With r2SCAN+SOC, we obtain for Cu substituting for Al in WAl12 in Im-3 (1 in 48) a density of states within about 0.4 eV of the Fermi level of 0.354 states/eV per atom. With DFT (PBEsol), we obtain for a (0001) slab of intermetallic CoNi3Cu2 in P-3m1, trigonal (18.2 Å thick layer) a mean distance to the nearest neighbour of 2.440 Å, a distance between the film's outermost nuclei of 16.27 Å and a shortest distance between two atoms of 2.407 Å. With hybrid DFT (HSE06), we obtain for a (11-20) slab of Pb4CdSTe4 in R-3m, rhombohedral (6.6 Å thick layer) an electron affinity of 4.16 eV. Calculations on a P-for-As substitution (P_As) in zinc indium tin arsenide ZnIn2SnAs4 in I-42m, tetragonal (1 out of 16) with r2SCANh yield a calculated widest gap near the Fermi level of 0.719 eV and a calculated gap between filled and empty levels of 0.719 eV. Calculations on the (010) surface of LaY5As6 in C2/m (18.5 Å film) with DFT (r2SCAN) yield a density of states within about 0.2 eV of the Fermi level of 0.180 states/eV per atom. With r2SCAN+SOC, we obtain for intermetallic Y3Ag2Al in P-3m1, trigonal a volume of 23.8 Å³ per atom. With hybrid DFT (HSE06), we obtain for the (100) surface of HfNbAg in P4/nmm (8.5 Å film) a density of states within about 0.2 eV of the Fermi level of 0.636 states/eV per atom. With r2SCAN+D3(BJ)-ATM, we obtain for a (110) slab of intermetallic Mg4ZnSn3 in P4/mmm, tetragonal (11.3 Å thick layer) a surface energy of 0.70 J/m². Calculations on neutral Ni on the Nb site (Ni_Nb) in intermetallic NbNi2Al in P63/mmc, hexagonal (32-site supercell) with hybrid DFT (HSE06) yield a density of states within about 0.4 eV of the Fermi level of 0.387 states/eV per atom. Calculations on a F-for-O substitution (F_O) (next to 2 Ge) in GdMnGe2O7 in Cmme, orthorhombic (1 out of 28) with DFT (r2SCAN) yield a calculated widest gap near the Fermi level of 1.591 eV and a calculated gap between filled and empty levels of 0.040 eV. Calculations on a (110) slab of magnesium zinc telluride MgZn2Te3 in Cmc21, orthorhombic (12.8 Å thick layer) with HISS yield a calculated band gap of 3.24 eV. Calculations on a (100) slab of intermetallic V5Mo in Cmmm, orthorhombic (4.2 Å thick layer) with DFT (r2SCAN) yield a surface energy of 2.76 J/m². With DFT (r2SCAN), we obtain for intermetallic La2Ni2Ga in P4/mbm, tetragonal a volume of 21.1 Å³ per atom. With HSE12s+SOC, we obtain for ordered Ba0.5Sr1.5CaTcO6 in P-4, tetragonal (remark: doubtful: the run may have ended in a false, metastable or unconverged electronic or spin state) a density of states within about 0.4 eV of the Fermi level of 0.259 states/eV per atom. Calculations on BiGaO3 in Pcca with DFT (PBEsol) yield a volume of 13.8 Å³ per atom. With DFT (r2SCAN), we obtain for a Li-for-Al substitution (Li_Al) (site 2 of 2) in D022 vanadium trialuminide in I4/mmm, tetragonal (1 out of 27) (remark: doubtful: the average over energy may be far from the value at the Fermi level itself, and can even change the other way) a density of states within about 0.4 eV of the Fermi level of 0.341 states/eV per atom. With hybrid DFT (HSE06), we obtain for a (110) slab of SrRh2SiGe in P4/nmm, tetragonal (4.2 Å thick layer) a calculated band gap of 0.00 eV. With hybrid DFT (HSE06), we obtain for a Ga-for-Al substitution (Ga_Al) in HAlSO5 in C2/c, monoclinic (1 out of 4) a calculated widest gap near the Fermi level of 7.407 eV and a calculated gap between filled and empty levels of 7.407 eV. With MACE-MPA-0 (machine-learned potential), we obtain for a (001) slab of intermetallic Fe2Pt2PdNi2 in C2/m, monoclinic (11.7 Å thick layer) a surface energy of 2.11 J/m². Calculations on intermetallic Zr4PtIn2Ga in I4/mmm, tetragonal with DFT (PBEsol) yield a longitudinal speed of sound in a polycrystal of 4.505 km/s, a transverse speed of sound in a polycrystal of 2.374 km/s and an elastic Debye temperature of 293.2 K. With DFT (r2SCAN), we obtain for a (110) slab of intermetallic VPtGa in I4mm, tetragonal (5.9 Å thick layer) a work function of 4.52 eV. Calculations on In2Te4S in C2/m, monoclinic with r2SCAN+D3(BJ) yield a volume of 32.4 Å³ per atom. With PET-OMAD-S (machine-learned potential), we obtain for intermetallic MgSc3In2 in P-3m1, trigonal a bulk modulus of 63 GPa. With DFT (r2SCAN), we obtain for a (10-10) slab of intermetallic Zr2PdAl3 in P63/mmc, hexagonal (13.9 Å thick layer) a mean distance to the nearest neighbour of 2.731 Å, a distance between the film's outermost nuclei of 12.51 Å and a shortest distance between two atoms of 2.527 Å.